Calculated properties

Nb3S4 (space group P63/m), Mo substituting for Nb, 1 in 12
functional: PET-MAD-S 1.6 (machine-learned potential)
substitution energy: 1.27 eV

trigonal Ta2Hf2SSe7 (space group P3m1, trigonal), Sc_Ta (next to 3 S and 3 Se), sublattice concentration 1/6
functional: r2SCAN+D3(BJ)
average DOS within approximately ±0.4 eV of the Fermi level: 0.318 states/eV per atom

cubic NiRh3 (space group Pm-3m, cubic), Pt_Ni, sublattice concentration 1/8
functional: PBEsol
remark: doubtful
total spin moment per cell: 12.42 μ_B

LaPdCuGa (space group R3m), (11-20) surface, 6.5 Å film
functional: HSE12s
average DOS within approximately ±0.2 eV of the Fermi level: 0.528 states/eV per atom

tetragonal Al3Co2Ir (space group P4/mmm, tetragonal)
functional: SCAN+rVV10
average DOS within approximately ±0.4 eV of the Fermi level: 0.279 states/eV per atom
spin polarisation in the vicinity of the Fermi level: 42.28 %
maximum spin magnetic moment on a single atom: 0.355 μ_B

Al5S8 (space group F-43m)
functional: mBEEF
average DOS within approximately ±0.4 eV of the Fermi level: 0.417 states/eV per atom

cubic Se (selenium) (space group Pm-3m, cubic)
functional: PBEsol+SOC
calculated VBM–CBM gap: 0.00 eV
measured: Se (grey selenium): band gap 1.8 eV (300 K)

rhombohedral Au2InSb (space group R-3m, rhombohedral)
functional: PET-MAD-S 1.6 (machine-learned potential)
B0: 80 GPa